When monoclinic calcium manganese aluminum fluoride CaMnAlF7 [P2/m] is calculated with GGA-PBEsol, the bulk modulus is 65 GPa.
When hexagonal hafnium titanium aluminum boride HfTiAlB6 [P-6m2] is calculated with r2SCAN+rVV10, the shear modulus is 210 GPa and the Young's modulus is 489 GPa.
When HgNiO2 [R-3m] is calculated with r2SCAN+U, the bulk modulus is 128 GPa.
We ran G₀W₀@r2SCAN (with r2SCAN's spin-orbit coupling added) on thortveitite-type indium digermanate [C2/m] and found that its calculated least direct gap by G0W0 with spin-orbit coupling is 4.81 eV and its calculated excess of the least direct gap over the band gap by G0W0 with spin-orbit coupling is 0.00 eV.